Simulation summary

Q: What does DFT (r2SCAN) give for the orthorhombic cobalt monoboride(211) surface in Pnma (NSP calculation)?
A: The surface energy γ is 2.78 J/m².

Task: estimate the DFT (r2SCAN) result for the triclinic BeB9O13(OH)3(210) surface in P1.
Answer: surface energy γ 0.63 J/m²

Q: What does DFT (PBEsol) give for the epsilon-cobalt monosilicide(210) surface (NSP calculation)?
A: The surface energy γ is 2.39 J/m².

Q: What does DFT (r2SCAN) give for the monoclinic chromous sulfide(11-1) surface (remark: perhaps lowered by a distortion)?
A: The surface energy γ is 0.79 J/m².